HSE06 ΔSCF on r2SCAN geometries predicts that an O atom (neighbours Ga at 1.81 Å (which has 4 O), Zn at 1.98 Å (4 O), In at 2.08 Å (5 O)) in amorphous indium gallium zinc oxide with an atomic ratio of In:Ga:Zn = 1:4:1 (defect-free, melt-quenched sample 4) (remark: not checked against measurements; a learned potential made the glass) has an O 1s XPS binding energy shift vs. the mean over O atoms in the defect-free film of -0.08 eV.